Computed values

According to PET-OMat-S+D3(BJ) (machine-learned potential), Ba$_4$As$_2$Se (space group Fd$\bar{3}$m) has a modulus of rigidity (Hill average) of 3.28 GPa, a Young's modulus (Voigt–Reuss–Hill average) of 9.45 GPa, an elastic tensor component C$_{11}$ of 26.81 GPa, an elastic tensor component C$_{12}$ of 25.23 GPa, an elastic tensor component C$_{44}$ of 7.58 GPa and a highest Γ-point phonon frequency of the simulation cell of 154.5 cm-1.
According to HSE12, the GaCd$_2$AgS$_4$ (100) surface (space group I$\bar{4}$2m) (thickness t = 11.5 Å) has an IP of 7.2 eV.
At the DFT (PBEsol) level, layered hexagonal MoMgN$_2$ shows a heat of formation of -1.0 eV/atom.
According to rev-vdW-DF2+U, the Cr$_2$GdSi$_2$ (100) surface (space group I4/mmm) (thickness t = 7.6 Å) (remark: doubtful) has a vacuum work function of 4.5 eV.